| Formula | Symmetry | System | Theory | Remark | Result |
|---|---|---|---|---|---|
| orthorhombic ordered YCu$_{2}$Ga$_{0.5}$Al$_{1.5}$ | C222 | point defect Zn$_{Al}$ (4-fold site), 1 in 9 | HSE12s | - | density of states within about 0.4 eV of the Fermi level 0.425 states/eV per atom |
| tetragonal Co$_{2}$PdAl$_{3}$ | P4/mmm | neutral point defect Vac$_{Pd}$, 24-atom cell | rVV10 | - | density of states within about 0.4 eV of the Fermi level 0.467 states/eV per atom |
| InAl2C | C2/m | - | r²SCAN | - | density of states within about 0.4 eV of the Fermi level 0.121 states/eV per atom; shear modulus (Hill average) 58.59 GPa; Young's modulus (Hill average) 148.1 GPa; Poisson's ratio (Hill average) 0.264; longitudinal speed of sound in a polycrystal 6.237 km/s; transverse speed of sound in a polycrystal 3.534 km/s |
| tetragonal SrAgO$_{2}$ | P4/mmm | neutral point defect H$_{i}$, 32-atom cell | r2SCAN+D3(BJ)-ATM | - | density of states within about 0.4 eV of the Fermi level 0.120 states/eV per atom |
| rhombohedral La$_{3}$InO | R$\bar{3}$m | point defect Tl$_{In}$, 1 in 7 | r2SCAN-L | - | density of states within about 0.4 eV of the Fermi level 0.721 states/eV per atom |
| HfRuFeGa | F-43m | neutral Fe-on-Ru antisite, 32-atom cell | r²SCAN | doubtful | density of states within about 0.4 eV of the Fermi level 0.750 states/eV per atom; spin polarisation near the Fermi level -44.26 %; net spin moment of the cell 9.997 μB; largest spin moment on one atom 2.284 μB |
| monoclinic MoAl$_{4}$ | Cm | point defect Ni$_{Al}$ (site 2 of 7), 1 in 24 | HSE06 | - | density of states within about 0.4 eV of the Fermi level 0.336 states/eV per atom |
| tetragonal Ir$_{3}$RhAl$_{4}$ | I4/mmm | - | PBEsol | - | density of states within about 0.4 eV of the Fermi level 0.326 states/eV per atom |